gas-phase reaction Ir(C5Me5)(chd) → Ir(chd) + C5Me5, chd: 1,3-cyclohexadiene by PBE0-D3(BJ) => shortest Ir-C distance to the leaving ligand in the reactant 2.165 Å, longest Ir-C distance to the leaving ligand in the reactant 2.244 Å, total Wiberg-Mayer bond order to the leaving ligand 1.37, Bader charge on the leaving ligand in the reactant -0.18 e, electronic dissociation energy to unrelaxed fragments 583 kJ/mol
the gas-phase reaction IrCp(vtms)(CO) → IrCp(CO) + SiMe3(vinyl), vtms: vinyltrimethylsilane by PBE0-D3(BJ) => shortest Ir-C distance to the leaving ligand in the reactant 2.107 Å, longest Ir-C distance to the leaving ligand in the reactant 2.140 Å, total Wiberg-Mayer bond order to the leaving ligand 1.15, Bader charge on the leaving ligand in the reactant -0.17 e, electronic dissociation energy to unrelaxed fragments 358 kJ/mol
gas-phase reaction Ir(iPr-amd)(chd) → Ir(iPr-amd) + chd, chd: 1,3-cyclohexadiene, iPr-amd: N,N'-diisopropylacetamidinato by PBE0-D3(BJ) => shortest Ir-C distance to the leaving ligand in the reactant 2.077 Å, longest Ir-C distance to the leaving ligand in the reactant 2.123 Å, total Wiberg-Mayer bond order to the leaving ligand 2.14, Bader charge on the leaving ligand in the reactant -0.23 e, electronic dissociation energy to unrelaxed fragments 609 kJ/mol
the gas-phase reaction IrCp(cod) → Ir(cod) + Cp, cod: 1,5-cyclooctadiene by PBE0-D3(BJ) => shortest Ir-C distance to the leaving ligand in the reactant 2.193 Å, longest Ir-C distance to the leaving ligand in the reactant 2.273 Å, total Wiberg-Mayer bond order to the leaving ligand 1.24, Bader charge on the leaving ligand in the reactant -0.25 e, electronic dissociation energy to unrelaxed fragments 528 kJ/mol